DFT results

Compound & Case & Method & Remark & min. hopping barrier (single hop), H moving among metals, charge state +1 [eV] \\
\hline
H_O (one H in an O vacancy) in amorphous In2O3, modelled in 150-atom cells & mean over sites & DFT (r2SCAN) & a learned potential made the glass; not checked against measurements; in r2SCAN it would probably ionise first at most sites & 1.34 \\